First-principles data

With r²SCAN+rVV10, we obtain for P41212 Ti5Si4(001) on Pm-3m BaZrO3(100) (remark: this method failed a lab check: work of separation) a work of separation of 1.86 J/m².
Calculations on P-421c Pd4Se(001) on Fm-3m Cu(100) with r²SCAN+rVV10 yield a work of separation of 3.42 J/m², a shortest distance across of 2.43 Å and a contact potential of 0.231 eV.